Computed values

Task: estimate the HSE06 on r²SCAN geometries result for an O atom (bonded to 2 In and 2 Zn; 3.60 Å from the defect) at an O vacancy (charge 0; the missing O was bonded to 1 In, 1 Ga and 1 Zn; nearest metals Ga at 1.5 Å, In at 1.7 Å, Zn at 2.3 Å, In at 3.2 Å and Zn at 3.4 Å) in non-crystalline In–Ga–Zn oxide with [In]:[Ga]:[Zn] = 4:2:3 (remark: such values missed their lab check; a learned potential made the glass).
Answer: ¹⁷O C_Q 2.65 MHz

Task: estimate the ωB97M-V/C-PCM//B3LYP-D4 result for the aqueous oxidation of the Si-Si bond of SiH(GeH3)2-SiH3 (a cluster model of SiGe) by peracetic acid (3 further explicit waters, etchant at 1 mol/L, one-step oxidation) (remark: this method missed its lab check).
Answer: Gibbs free energy of activation ΔG‡ at 25 °C for the greatest climb from the reactants or any previously reached minimum 126.8 kJ/mol and log10 of the pseudo-first-order Eyring rate constant per bond in s⁻¹ at 25 °C and 1 mol/L etchant -9.4

Task: estimate the DFT (r2SCAN) result for a freestanding 1.99-nm-diameter nanowire oriented along the [110] direction of copper (Cu) [Fm-3m, no. 225] (longitudinal transport at 300 K, 69 atoms per period) (remark: not checked against measurements; the k-mesh may miscount a channel).
Answer: ballistic conductance Gb 45.0 G₀, specific ballistic conductance Gb/A 1.12 ×10¹⁵ S/m², ballistic conductance per unit area relative to bulk 0.951 and σ/σ_bulk (same constant τ) 0.792

Q: What does scalar-relativistic ωB97M-V give for a neutral He atom interacting with a neutral Hg atom in vacuum (lowest-energy electronic solution found, vs. two non-interacting atoms) (remark: not checked against measurements)?
A: The pair interaction energy at an interatomic distance of 0.35 Å is 736.1 eV, the pair interaction energy at an interatomic distance of 0.4 Å is 520.9 eV, the pair interaction energy at an interatomic distance of 0.45 Å is 375.9 eV, the pair interaction energy at an interatomic distance of 0.5 Å is 276.4 eV, the pair interaction energy at an interatomic distance of 0.6 Å is 157.5 eV and the pair interaction energy at an interatomic distance of 0.7 Å is 95.12 eV.

Q: What does DFT (r2SCAN) give for P replacing Si at the coincidence-lattice interface between Ru(0001) and Si-terminated CoSi2(111) (on the Si site 1.0 Å from the interface, 1 solute atom per 0.86 nm², 7:13 surface cell match, 5.2° rotation, Ru strained by 2% and 2%) (remark: not checked against measurements; an idealized interface, with no sites tried inside the Ru)?
A: The E_seg relative to a substitutional site in bulk CoSi2 (negative if bound) is -0.23 eV.

Q: What does LAK on r²SCAN geometries give for a Ga atom (bonded to 4 O at 1.84 to 1.86 Å) in a-InGaZnO4 at a low density of 5.53 g/cm³ (pristine, quenched model 8) (remark: such values missed their lab check; a learned potential made the glass; the sign means little, as η is near 1)?
A: The ⁷¹Ga C_Q is -6.9 MHz.

Q: What does LAK ΔSCF on r²SCAN geometries give for an O atom (neighbours In at 2.00 Å (which has 6 O), In at 2.10 Å (6 O), In at 2.10 Å (5 O); 3.4 Å from the defect) at an O vacancy (charge 0; the missing O was bonded to 2 In and 2 Zn; nearest metals Zn at 1.6 Å, In at 1.7 Å, In at 2.4 Å, Zn at 2.4 Å and Zn at 3.7 Å) in non-crystalline In–Ga–Zn oxide with [In]:[Ga]:[Zn] = 2:1:3 (remark: not checked against measurements; a learned potential made the glass)?
A: The ΔBE(O 1s) relative to the O mean in the defect-free film is -0.59 eV.

Q: What does HSE06 on r²SCAN geometries give for an O atom (neighbours Ga at 1.82 Å (which has 4 O), In at 2.19 Å (6 O), In at 2.21 Å (6 O); 2.72 Å from the defect) at an O vacancy holding one H (charge +1; as H on metal; the missing O was bonded to 2 In and 1 Zn; nearest metals In at 2.1 Å, In at 2.1 Å, Zn at 2.2 Å, In at 3.2 Å and Zn at 3.2 Å) in non-crystalline In–Ga–Zn oxide with [In]:[Ga]:[Zn] = 5:1:3 (remark: such values missed their lab check; a learned potential made the glass)?
A: The ¹⁷O C_Q is 3.74 MHz and the ηQ is 0.53.

Task: estimate the PBE0-D3(BJ)//ωB97X-D3(BJ) result for dissociative attachment of a free electron to an isolated MgH molecule producing Mg and H⁻ (remark: not checked against measurements).
Answer: 0 K thermochemical threshold energy 0.73 eV

Q: What does DFT (r2SCAN) give for the complex formed by an Al-site vacancy and substitutional Y on the Al site (VAl–YAl) in aluminum nitride (AlN) (μ_tot(q = -2) = 1 μB, μ_tot(q = -3) = 0 μB, q = -3 in a metastable atomic configuration)?
A: The ΔQ (-2/-3) is 2.06 amu^½ Å and the largest atom displacement on changing charge state, -2/-3 is 0.30 Å.

Task: estimate the transition-state theory on rev-vdW-DF2//r²SCAN+rVV10 result for the reaction Ru(EtCp)2 → C14H17Ru* + H* (by C-H scission; Ru(EtCp)2 = bis(ethylcyclopentadienyl)ruthenium) on bare Mo(110) (1.12 nm² cell, gas at 10 Pa) (remark: this method missed its lab check on sticking probabilities; crowded by its periodic images; the adsorbed molecule has a nearly broken bond).
Answer: activation energy for reaction out of the adsorbed state from the Arrhenius equation at 250 °C 0.28 eV and log10 of the first-order rate constant for reaction of the adsorbed species, in s⁻¹, at 250 °C 10.8

Task: estimate the ωB97M-V//ωB97X-D3(BJ) result for W(CO)5(NH3)(g) dissociating to W(CO)5(g) and NH3(g) (remark: not checked against measurements).
Answer: 0 K bond dissociation energy 1.39 eV

Task: estimate the CCSD(T)//ωB97X-D3(BJ) result for the gas-phase DEA channel Ir(NH2) + e⁻ → Ir⁻ + NH2 (remark: not checked against measurements).
Answer: 0 K thermochemical threshold energy 1.45 eV

Q: What does harmonic transition-state theory on optB88-vdW//rev-vdW-DF2 give for the reaction CH3C(CH3)C(CH3)CH3* → CH3C(CH2)C(CH3)CH3* + H* on Ru(10-15) (remark: the same calculation in rev-vdW-DF2 missed its lab check on barriers)?
A: The log10 of the forward rate coefficient in s⁻¹ at 200 °C is 11.1, the log10 of the forward rate coefficient in s⁻¹ at 300 °C is 11.4, the log10 of the forward rate coefficient in s⁻¹ at 400 °C is 11.7, the base-10 logarithm of the per-site reverse rate constant in s⁻¹ at 300 °C and unit coverages is 6.5 and the log10 of the reactive sticking coefficient at 300 °C is 0.0.

Task: estimate the HSE06-D3//r²SCAN+rVV10 result for MoF6 on amorphous Al2O3 with fluorine at 7.2 per nm² (adsorbed without dissociation, 0.90/nm²) (remark: not checked against measurements; one small patch, and a learned potential made the glass; the surface is metastable, as it has a lower form; at best metastable, as a reacted form is lower in r2SCAN+rVV10).
Answer: E_ads (negative for stable adsorption) -0.73 eV

Task: estimate the PBE0-D3(BJ) on r²SCAN+rVV10 geometries result for one He atom in non-crystalline Si3N4 (passing through a ring of 4 Si and 4 N at one periodic cell's bottleneck, centred 1.39 Å from the nearest atom of the undisturbed structure, closest contact 2.04 Å between He of the gas and N of the glass) (remark: not checked against measurements; a learned potential made the glass).
Answer: overall permeation barrier along the optimal minimum-energy path (MEP) through the glass, referenced to the isolated gas species 2.11 eV and migration energy Em (deepest site to the peak of the lowest-barrier path across the glass) 2.00 eV

Q: What does hybrid DFT (HSE06) give for LaGeI [P-3m1, no. 164] (r2SCAN-relaxed structure) (remark: without dispersion, so weakly bound layers or chains may lie too far apart)?
A: The (ρ₀λ)_a, constant mean free path is 23.9 ×10⁻¹⁶ Ω m², the product of bulk resistivity and electron mean free path for current along c, with constant mean free path is 2280 ×10⁻¹⁶ Ω m² and the product of bulk resistivity and electron mean free path ρ0λ (constant λ, conductivity averaged over directions) is 35.6 ×10⁻¹⁶ Ω m².

Q: What does ωB97X-D3(BJ) give for gaseous Se(SMe)2 (name: bis(methanethiolato)selenium)?
A: The Se–S distance (center to ligand) is 2.171 Å and the angle between two Se–S bonds is 102 °.

Task: estimate the PBE0-D3(BJ)/SMD//B3LYP-D4 result for the aqueous cleavage of the Ge-N bond of Ge(OH)3-NH2 (a cluster model of the oxidised surface of a nitride of Ge) by acid hydrolysis with H3O⁺ (3 further explicit waters, etchant at 1 mol/L, associative path) (remark: this method missed its lab check; the change with temperature is unreliable).
Answer: log10 of the pseudo-first-order Eyring rate constant per bond in s⁻¹ at 80 °C and 1 mol/L etchant 6.7 and log10 of the pseudo-first-order Eyring rate constant per bond in s⁻¹ at 160 °C and 1 mol/L etchant 7.3

Q: What does RPBE//rev-vdW-DF2 give for the reaction CHCHCHCHCHO* + O* → CHCHCHCHCO* + OH* on the Co(0001) surface?
A: The barrier height from the separately adsorbed reactants is 1.15 eV.

Q: What does LAK on r²SCAN+rVV10 geometries give for 2H-MoSe2 (P63/mmc) with 6.25% of the Se atoms replaced by P (2.0×10²¹ cm⁻³) (layered bulk, periodic dopants (q = 0), undoped r2SCAN+rVV10 cell, w/o SOC) (remark: not checked against measurements; one dopant per cell can't show mixed charge states)?
A: The free-hole density normalized to the dopant density (p/N_dop) is 1.

Task: estimate the r²SCAN+rVV10 result for an α-In2Se3-type monolayer of In2S3 (at +1% biaxial strain, uniform polarization reversal at fixed lattice, starting with the fourfold metal below and sixfold above, s is the path length over all atoms) (remark: not checked against measurements).
Answer: energy relative to the start at s = 2.17 Å 5.9 meV per 5-atom cell and energy relative to the start at s = 2.45 Å 3.6 meV per 5-atom cell

Q: What does ωB97M-V/SMD//B3LYP-D4 with no outer waters give for [HfF3(OH)2(H2O)]⁻ in aqueous solution (octahedrally coordinated, singlet spin state)?
A: The highest occupied orbital eigenvalue εH is -10.520 eV, the E_LUMO (possibly a diffuse state) is 0.767 eV, the implicit-solvent free energy of solvation is -321.0 kJ/mol and the dipole moment μ about the centre of mass is 7.97 D.

Task: estimate the r²SCAN + T-matrix and Boltzmann transport result for substitutional Zr (ZrGe) in germanium (Ge) (1×10²⁰ cm⁻³ neutral defects, Zr displaced from the lattice site after relaxation) (remark: this method missed its lab check).
Answer: decrease in the lattice contribution to the thermal conductivity at room temperature 53 % and 300 K thermal resistivity rise due to defects 18 m K/kW

Task: estimate the r²SCAN+rVV10//rev-vdW-DF2 result for atomic Si adsorbed on Si-terminated Mo5Si3(110) (1.01 nm² surface supercell) (remark: not checked against measurements).
Answer: ΔEf per adsorbate at 1.0 nm^-2 vs. SiH4(g) and H2(g), mean 0.06 eV, ΔEf per adsorbate at 4.0 nm^-2 vs. SiH4(g) and H2(g), mean -0.28 eV, ΔEf per adsorbate at 6.0 nm^-2 vs. SiH4(g) and H2(g), mean -0.29 eV, ΔEf per adsorbate at 8.0 nm^-2 vs. SiH4(g) and H2(g), mean -0.22 eV, ΔEf per adsorbate at 11.9 nm^-2 vs. SiH4(g) and H2(g), mean -0.17 eV and ΔEf per adsorbate at 13.9 nm^-2 vs. SiH4(g) and H2(g), mean -0.11 eV

Q: What does r²SCAN + Kubo-Greenwood on PBEsol geometries give for Al randomly substituted for Ni in Ni2Al3 [P-3m1, no. 164] (8% of Ni sites, equivalent to 3.0 per 100 total lattice sites, no thermal vibrations, isotropic average) (remark: not checked against measurements; the extrapolation to zero broadening is over 20% unsure)?
A: The ρ0 is 16.1 μΩ cm and the residual electrical resistivity normalized by defect concentration is 5.4 μΩ cm per % of sites.

Q: What does r²SCAN on r²SCAN+rVV10 geometries give for a C atom (in C6H15NSi; bonded to H, N and 2 C; one of 2 alike) of reacted SiH3(NiPr2) (split into C6H16NSi (on N and Ta) and H (on Ta)) on clean c-TaN(100) with a distorted structure (coverage 0.65 × 10¹⁴ cm⁻²) (remark: the thin slab distorts; the surface is metastable, as it has a lower form; other products may be lower)?
A: The ground-state QTAIM charge of C is 0.27 e, the Bader charge on core-ionised C, counting the hole's positive charge is -0.74 e, the screening electrons gained by the adsorbate with the core hole (Bader count, which overstates charge transfer) is 0.43 and the max–min spread in initial-state C 1s chemical shifts among like atoms is 0.11 eV.

Q: What does PBEsol on HSE06 geometries give for a vacancy of In next to a vacancy of P in zinc-blende InP [F-43m] (charge +1, spin 1/2, about Cs symmetry, nucleus: P with 4 In at 2.55 to 2.57 Å, 4.07 Å from the atom with the most spin)?
A: The net unpaired spin inside the atomic Voronoi polyhedron is 0.046 electrons.

Q: What does optB88-vdW//rev-vdW-DF2 give for CH2CCHC* dissociation into CH2CCC* + H* on ScSi(010) (Sc/Si termination, c < a < b setting) (remark: the same calculation in rev-vdW-DF2 missed its lab check)?
A: The activation energy (Ea) relative to the adsorbed reactant state is 1.13 eV.

Q: What does scalar-relativistic r²SCAN give for a neutral Al atom interacting with a neutral Ni atom in vacuum (lowest-energy electronic solution found, vs. two non-interacting atoms) (remark: not checked against measurements)?
A: The pair interaction energy at an interatomic distance of 0.2 Å is 6965.2 eV, the pair interaction energy at an interatomic distance of 0.25 Å is 4441.3 eV, the pair interaction energy at an interatomic distance of 0.3 Å is 2901.5 eV, the pair interaction energy at an interatomic distance of 0.35 Å is 1956.7 eV, the pair interaction energy at an interatomic distance of 0.4 Å is 1365.5 eV and the pair interaction energy at an interatomic distance of 0.45 Å is 979.0 eV.

Task: estimate the HSE06 ΔSCF on r²SCAN+rVV10 geometries result for a C atom (in C7H6O; bonded to H, O and C, and to Si of the surface) of reacted benzaldehyde (inserted into a surface Si-Si bond) on silicon (100) surface (2×1) whose dimers each carry one hydrogen atom and one OH group, with all the groups on the same side of the row (coverage 0.85 × 10¹⁴ cm⁻²) (remark: not checked against measurements; other products may be lower).
Answer: core-level C 1s binding-energy shift (relative to C bonded to H, O and C in gaseous benzaldehyde) -2.99 eV

Task: estimate the optB88-vdW//r²SCAN+rVV10 result for the reaction [C4H9S]* + MoF6 → F* + [C4H9S]MoF5* at a full inhibitor layer of butanethiol (bound by BuSH → C4H9S* + ½ H2; 5.6 per nm²) on clean (100)-oriented TiN surface (1.78 nm² surface unit cell) (remark: not checked against measurements; other bonds change too; the reference layer relaxed to a lower form).
Answer: ΔE, separated reactants → separated products 0.77 eV